Computed values

compound, space group, case, method, result
triclinic C12H4F4Cl2Se2, P-1, -1.5% [010] uniaxial strain, DSH, calculated VBM–CBM gap 3.9 eV
monoclinic RbAlP, C2/m, -, DFT-LDA, E_f -0.6 eV per atom